First-principles data

Calculations on Si3GeO8 (#81) with PET-OMAD-S+D3(BJ) (machine-learned potential) yield a SiO2–GeO2 mixing energy (I-42d endmembers as reference) of 8.758 meV atom⁻¹. Calculations on SiGeO4 (#82) with PET-OMAD-S+D3(BJ) (machine-learned potential) yield a SiO2–GeO2 mixing energy (I-42d endmembers as reference) of 10.62 meV atom⁻¹. With PET-OMAD-S+D3(BJ) (machine-learned potential), we obtain for SiGe3O8 (#81) a SiO2–GeO2 mixing energy (I-42d endmembers as reference) of 7.921 meV atom⁻¹.